DFT results

Crystal; Space group; System; Method; Result
HfSnSi2O8; I-4m2, #119; (110)-plane biaxial strain: +2%; GGA-PBEsol; lattice strain perpendicular to the (110) planes -2.360 %
Ti2NbTa2Si5; R3m, #160; -; GGA-PBE; N(E) within ~0.2 eV of EF 0.583 states/eV per atom